Task: estimate the LDA + Kubo-Greenwood on PBEsol geometries result for Ta randomly substituted for Al in RuAl (space group Pm-3m) (c = 11.8/100 per lattice site, or 24% relative to Al sites only, static ions, directional average).
Answer: residual resistivity 59.0 μΩ cm and residual resistivity per defect concentration 5.0 μΩ cm per % of sites

Task: estimate the r2SCAN + Kubo-Greenwood on PBEsol geometries result for randomly placed Ru atoms on W sites in W (space group Im-3m) (12.0 per 100 lattice sites, atoms at rest, averaged over directions).
Answer: residual resistivity 36.0 μΩ cm and residual resistivity per defect concentration 3.0 μΩ cm per % of sites

Q: What does r2SCAN + Kubo-Greenwood on PBEsol geometries give for amorphous Ru54W36N10 (melt-quenched, atoms at rest) (remark: this method missed its lab check on glasses; not fully relaxed; a learned potential made the glass)?
A: The residual resistivity is 131 μΩ cm.

Task: estimate the LDA + Kubo-Greenwood on PBEsol geometries result for Mg randomly substituted for Al in Al (space group Fm-3m) (N_defects/N_sites = 5.8/100, static ions, directional average).
Answer: residual resistivity 2.4 μΩ cm and residual resistivity per defect concentration 0.42 μΩ cm per % of sites